gas-phase dissociative electron attachment e⁻ + InMe2(vinyl) → InMe2 + C2H3⁻; CCSD(T)//ωB97X-D3(BJ) (remark: not checked against measurements); thermochemical threshold energy at 0 K: 2.44 eV
the aqueous cleavage of the Sc-O bond of Sc(OH)F(H2O)-OSc(OH)2(H2O) (a cluster model of Sc2O3) by HF2⁻, 3 further explicit waters, etchant at 1 mol/L, a path on which the metal first binds the new group; r2SCAN-D4/SMD//B3LYP-D4 (remark: this method missed its lab check; includes the metal's uptake of water; the metal may hold too few waters; forms with a further bridge, which can be much lower, were left out); Gibbs energy of the product complex relative to the separated reactants (25 °C): -109.6 kJ/mol
the reaction CH3CHCH3* → CH3CCH3* + H* on Ni/Si-terminated NiSi(111); harmonic transition-state theory on rev-vdW-DF2 (remark: this method missed its lab check on barriers; the barrier may be too low, as DFT didn't follow the whole path); log10 of the forward rate constant in s⁻¹ (200 °C): -1.0; log10 of the forward rate constant in s⁻¹ (300 °C): 1.4; log10 of the forward rate constant in s⁻¹ (400 °C): 3.2; log10 of the backward rate constant in s⁻¹ (300 °C, per site at unit coverages): 4.5
surface reaction MoF6_ads → MoF5_ads + F_ads on Mo(110) with 5.3 × 10¹⁴ cm⁻² of preadsorbed NH, periodic surface cell of 1.12 square nanometres; r2SCAN+rVV10//rev-vdW-DF2 (remark: the same calculation in rev-vdW-DF2 missed its lab check on clean surfaces' barriers; the layer rearranges into a higher form than its reference, and a lower one may exist; DFT didn't follow the whole path; the saddle is mainly another motion than the bond's breaking; the clean surface's value is doubtful); energy of the transition state less that on the clean surface, both relative to the gas: -0.52 eV
MgCl2(10-14), reaction Mg* + 2 Cl* + Hacac(g) → Mg vacancy + MgCl(acac)(g) + HCl(g) at a top Mg atom (originally bonded to 5 Cl), 1.56 nm² cell; r2SCAN+rVV10 (remark: this method missed its lab check on which materials etch); overall reaction energy per atom removed: 2.70 eV
gas-phase reaction SnF4 + H2S → SnF3(SH) + HF; transition-state theory on PBE0-D3(BJ) (remark: not checked against measurements; the barrier from the reactants' complex may be much higher); log10 of the rate per molecule in s⁻¹ under 100 Pa of the co-reactant (200 °C): 3.1; log10 of the rate per molecule in s⁻¹ under 100 Pa of the co-reactant (300 °C): 3.1; log10 of the rate per molecule in s⁻¹ under 100 Pa of the co-reactant (400 °C): 3.1
bixbyite In2O3 in Ia-3, Zn on In's site next to interstitial H, charge +1, spin 1/2, on the In site with 6 O at a mean 2.19 Å, about C1 symmetry, nucleus: In with 6 O at 2.15 to 2.26 Å, 2.26 Å from the atom with the most spin; PBEsol on HSE06 geometries (remark: the isotropic part lacks core polarization); isotropic ¹¹⁵In hyperfine coupling a: -61.5 MHz; axial ¹¹⁵In hyperfine coupling b (A∥ = a + 2b): -1.55 MHz
a-InZnO (In:Zn = 2:1), O atom (bonded to 2 In and 1 Zn; 3.89 Å from the defect) at an O vacancy holding one H (charge +1; as H on metal; the missing O was bonded to 3 In; nearest metals In at 2.0 Å, In at 2.1 Å, In at 2.8 Å, In at 3.3 Å and In at 3.7 Å); r2SCAN (remark: such values missed their lab check; a learned potential made the glass); quadrupole coupling C_Q of ¹⁷O: -3.52 MHz; field-gradient asymmetry η: 0.55
an O vacancy with added F near the interface of amorphous HfO2 on amorphous InGa3Zn2O8, 0.7 Å into the amorphous InGa3Zn2O8 from interface 2; HISS (remark: one site in one model; not checked against measurements); binding energy (positive if bound) relative to a free F atom (charge +1 before and after): 6.44 eV
a-InZnO (In:Zn = 1:5), O atom (bonded to 4 Zn; 3.72 Å from the defect) at interstitial H (charge -1; as a hydroxyl; nearest metals Zn at 2.4 Å, Zn at 2.5 Å, Zn at 2.5 Å, Zn at 2.5 Å and Zn at 2.6 Å); r2SCAN (remark: such values missed their lab check; a learned potential made the glass; it may ionize in a larger cell; metals trap two of the electrons, and in HSE06 such forms are almost never as stable as charge +1); quadrupole coupling C_Q of ¹⁷O: 2.64 MHz; field-gradient asymmetry η: 0.40
GaN (gallium nitride), defect pair of Fe at the Ga position and a N vacancy defect (FeGa–VN), charge +2, spin 2, about Cs symmetry, nucleus: Fe with 3 N at 1.93 Å, part of the defect and with the most spin; DD-PBE0 on HSE06 geometries; net spin on the atom (in its Voronoi cell): 3.704 electrons
the gas-phase dissociative electron attachment e⁻ + MnOCl2 → MnCl2 + O⁻; CCSD(T)//ωB97X-D3(BJ) (remark: not checked against measurements; some of this molecule's thresholds have a large triples correction; spin-contaminated); thermochemical threshold energy at 0 K: 1.00 eV
amorphous In-Ga-Zn oxide (In:Ga:Zn = 4:2:3), O atom (bonded to 1 In and 3 Zn at 1.98 to 2.08 Å), defect-free, quenched sample 2; r2SCAN (remark: such values missed their lab check; a learned potential made the glass; the sign means little, as η is near 1); quadrupole coupling C_Q of ¹⁷O: 2.27 MHz; field-gradient asymmetry η: 0.96
gaseous Ga3(NMe2)3H6, from the crystal with space group P21/c, 4 formula units per primitive cell; rev-vdW-DF2; dipole moment: 2.81 D; lowest harmonic wavenumber: 58 cm-1; mean Ga-N bond length: 2.028 Å
V_O + F near the interface of a-HfO2 on a-In3GaZn2O8, 1.2 Å into the a-In3GaZn2O8 from interface 1; HSE06 (remark: one site in one model; the defect moves or rebonds away from this site; a lower structure may be missing; not checked against measurements); passivation reaction energy (negative if exothermic) exchanging atoms with F2 molecules (Fermi level at mid-gap of amorphous In3GaZn2O8): -2.87 eV; passivation reaction energy (negative if exothermic) from HF, releasing 1/2 H2 (Fermi level at mid-gap of amorphous In3GaZn2O8): 0.04 eV
reaction Al(CH3CH(CH2)CH3)2(CH3O)* → Al(CH3CH(CH2)CH3)2* + CH3O* on Al-terminated Al3Ta(110); harmonic transition-state theory on optB88-vdW//rev-vdW-DF2 (remark: the same calculation in rev-vdW-DF2 missed its lab check on barriers); log10 of the backward rate constant in s⁻¹ (300 °C, per site at unit coverages): 9.8; log10 of the reaction probability per collision from the gas (300 °C): 0.0